DFT results

Formula, Space group, Functional, Remark, Result
RbCrCl3, I4/mcm, hybrid DFT (HSE06), -, HSE06 band gap 1.79 eV
Cs2Co3Cl8, #65, r2SCAN+U+rVV10, -, formation energy per atom -1.43 eV/atom
CoZrCl5F, P1, r2SCAN+U, the magnetic order is undecided, largest atom-resolved magnetic moment 2.61 μ_B; μ_0M_s 0.17 T; energy by which FM order is favored over the best competing order 0.0 meV per magnetic atom
RuOsTe4, #10, DFT (r2SCAN), -, mass per unit volume 9.59 g/cm^3; energy above the convex hull of competing phases 0 meV per atom; cohesive energy per atom 4.18 eV/atom